Simulation summary

According to r2SCAN meta-GGA, Sn4Ca3SrO12 (#6) has a stiffness coefficient c46 of 0.6 GPa.